(0001) surface of α-quartz SiO2 bearing 9.7 geminal silanols per nm², with 4.2 HCl per nm² added, recoil ejection of H2O from the surface, 1.44 nm² cell, 0 K, one simulation of a 7.016 eV kick along the outward normal to the whole H2O unit, which is anchored by 1 O-Si bond and whose O sits 3.30 Å below the top atom
functional: r2SCAN molecular dynamics
remark: may be off, as the trajectory didn't conserve energy well
outward z-displacement of H2O at time 6.47 fs: 0.53 Å
outward z-displacement of H2O at time 14.95 fs: 1.03 Å
outward z-displacement of H2O at time 33.98 fs: 1.50 Å
outward z-displacement of H2O at time 121.77 fs: 2.01 Å
outward z-displacement of H2O at time 147.99 fs: 2.51 Å
outward z-displacement of H2O at time 173.53 fs: 3.01 Å